First-principles data

crystalline Ru(1,1,1,5,5,5-hexafluoropentane-2,4-dionato)3 (molecular crystal, P21/c symmetry, primitive-cell Z = 4, hypothetical structure with the Cr analogue as template) was studied in rev-vdW-DF2, where its average Ru–O bond length equals 1.995 Å, its smallest intermolecular F–C separation equals 2.92 Å, its shortest nonbonded F...F distance between molecules equals 2.69 Å, its smallest intermolecular O–H separation equals 2.60 Å and its smallest intermolecular Ru–F separation equals 3.96 Å.